First-principles data

We ran CCSD(T)//ωB97X-D3(BJ) on electron-impact dissociative attachment of GeCl2(NH2)2 gas forming GeCl(NH2)2 and Cl⁻ (remark: not checked against measurements) and found that its thermodynamic energy threshold E_thr at 0 K is 0.63 eV.

We ran B2GP-PLYP-D3(BJ)//ωB97X-D3(BJ) on the gas-phase dissociative ionization e⁻ + Ti(OMe)4(OH2) → Ti(OMe)3(OH2) + OCH3⁺ (rearranged) + 2 e⁻ (remark: not checked against measurements) and found that its thermodynamic energy threshold E_thr at 0 K is 11.25 eV.

We ran ωB97M-V//ωB97X-D3(BJ) on the gas-phase dissociative ionization e⁻ + Hf(NMe2) → Hf + NMe2⁺ + 2 e⁻ (remark: not checked against measurements; an atom's spin-orbit lowering may be too small; a ground state's spin is unsure; the ion is taken intact, though it has a lower isomer) and found that its thermodynamic energy threshold E_thr at 0 K is 12.69 eV.

When the gas-phase dissociative ionization e⁻ + MoOCl(NEt2) → MoO(NEt2) + Cl⁺ + 2 e⁻ is calculated with PBE0-D3(BJ)//ωB97X-D3(BJ) (remark: not checked against measurements; a ground state's spin is unsure), the thermodynamic energy threshold E_thr at 0 K is 17.40 eV.

When the MoOCl + Br⁺ + 2e⁻ channel in the electron ionization of gas-phase MoOClBr is calculated with PBE0-D3(BJ)//ωB97X-D3(BJ) (remark: not checked against measurements), the thermodynamic energy threshold E_thr at 0 K is 15.54 eV.

When the gas-phase electron-impact dissociative ionization BCl(OH2) + e⁻ → H2O⁺ + BCl + 2e⁻ is calculated with ωB97M-V//ωB97X-D3(BJ) (remark: not checked against measurements), the thermodynamic energy threshold E_thr at 0 K is 12.58 eV.

When the gas-phase dissociative electron attachment e⁻ + Y(SH)2 → Y(SH)⁻ + SH is calculated with r2SCAN-D4//ωB97X-D3(BJ) (remark: not checked against measurements), the thermodynamic energy threshold E_thr at 0 K is 2.97 eV.

When the gas-phase dissociative electron attachment e⁻ + SbO2(OH) → SbO(OH)⁻ + O is calculated with B2GP-PLYP-D3(BJ)//ωB97X-D3(BJ) (remark: not checked against measurements), the thermodynamic energy threshold E_thr at 0 K is 0.93 eV.

We ran B2GP-PLYP-D3(BJ)//ωB97X-D3(BJ) on the gas-phase dissociative ionization e⁻ + RuH2 → RuH + H⁺ + 2 e⁻ (remark: not checked against measurements) and found that its thermodynamic energy threshold E_thr at 0 K is 16.10 eV.

We ran PBE0-D3(BJ)//ωB97X-D3(BJ) on electron-impact dissociative attachment of C2H5Cl gas forming CH3CHCl and H⁻ (parent molecule: chloroethane) (remark: not checked against measurements) and found that its thermodynamic energy threshold E_thr at 0 K is 3.34 eV.

When the gas-phase dissociative ionization e⁻ + MoO2(NH2) → MoO(NH2)⁺ + O + 2 e⁻ is calculated with r2SCAN-D4//ωB97X-D3(BJ) (remark: not checked against measurements), the thermodynamic energy threshold E_thr at 0 K is 14.51 eV.

We ran PBE0-D3(BJ)//ωB97X-D3(BJ) on the gas-phase dissociative ionization e⁻ + Si(allyl)F3 → Si(allyl)F2⁺ + F + 2 e⁻ (remark: not checked against measurements) and found that its thermodynamic energy threshold E_thr at 0 K is 13.96 eV.

When the SnH3 + I⁺ + 2e⁻ channel in the electron ionization of gas-phase SnH3I is calculated with r2SCAN-D4//ωB97X-D3(BJ) (remark: not checked against measurements), the thermodynamic energy threshold E_thr at 0 K is 13.10 eV.

When the CaF + F⁺ + 2e⁻ channel in the electron ionization of gas-phase CaF2 is calculated with B2GP-PLYP-D3(BJ)//ωB97X-D3(BJ) (remark: not checked against measurements), the thermodynamic energy threshold E_thr at 0 K is 23.30 eV.

We ran ωB97M-V//ωB97X-D3(BJ) on the gas-phase dissociative electron attachment e⁻ + GaF3(PMe3) → GaF2(PMe3)⁻ (as loosely held pieces) + F (remark: not checked against measurements) and found that its thermodynamic energy threshold E_thr at 0 K is 3.44 eV.

When dissociative electron capture by gaseous HfF2Cl2 to give HfFCl2⁻ and atomic fluorine is calculated with PBE0-D3(BJ)//ωB97X-D3(BJ) (remark: not checked against measurements), the thermodynamic energy threshold E_thr at 0 K is 5.53 eV.

When the gas-phase dissociative ionization e⁻ + SnMe3(SMe) → SnMe2(SMe)⁺ + CH3 + 2 e⁻ is calculated with B2GP-PLYP-D3(BJ)//ωB97X-D3(BJ) (remark: not checked against measurements), the thermodynamic energy threshold E_thr at 0 K is 9.10 eV.

When the gas-phase dissociative ionization e⁻ + MoBr(CO)3 → MoBr(CO)2⁺ + CO + 2 e⁻ is calculated with PBE0-D3(BJ)//ωB97X-D3(BJ) (remark: not checked against measurements; a ground state's spin is unsure), the thermodynamic energy threshold E_thr at 0 K is 9.84 eV.

We ran PBE0-D3(BJ)//ωB97X-D3(BJ) on the gas-phase dissociative ionization e⁻ + GeMe(OMe) → Ge(OMe)⁺ + CH3 + 2 e⁻ (remark: not checked against measurements) and found that its thermodynamic energy threshold E_thr at 0 K is 9.27 eV.

We ran ωB97M-V//ωB97X-D3(BJ) on the gas-phase dissociative ionization e⁻ + YCl3(NCMe) → YCl3⁺ + MeCN + 2 e⁻ (NCMe: acetonitrile) (remark: not checked against measurements) and found that its thermodynamic energy threshold E_thr at 0 K is 11.94 eV.

When the gas-phase electron-impact dissociative ionization Ta(SH)4 + e⁻ → SH⁺ + Ta(SH)3 + 2e⁻ is calculated with PBE0-D3(BJ)//ωB97X-D3(BJ) (remark: not checked against measurements; a ground state's spin is unsure), the thermodynamic energy threshold E_thr at 0 K is 14.20 eV.

We ran PBE0-D3(BJ)//ωB97X-D3(BJ) on the gas-phase dissociative ionization e⁻ + IrMeF → IrMe + F⁺ + 2 e⁻ (remark: not checked against measurements; a ground state's spin is unsure) and found that its thermodynamic energy threshold E_thr at 0 K is 21.46 eV.

When the gas-phase dissociative ionization e⁻ + SeMe(SMe) → SeMe⁺ + SMe + 2 e⁻ is calculated with r2SCAN-D4//ωB97X-D3(BJ) (remark: not checked against measurements), the thermodynamic energy threshold E_thr at 0 K is 11.15 eV.

When electron-impact ion-pair formation from gas-phase ZnH(SH) yielding ZnH⁺ and SH⁻ is calculated with CCSD(T)//ωB97X-D3(BJ) (remark: not checked against measurements), the thermodynamic energy threshold E_thr at 0 K is 9.31 eV.